Simulation summary

Compound  Space group  Functional  Result
Fm-3m Al(111) on R-3c InF3(0001)  -  r²SCAN+rVV10  minimum distance across the interface d_min 1.77 angstrom; interface dipole -0.789 eV
CaCu2O4  I41/a  PBEsol  volume per atom 11 Å3/atom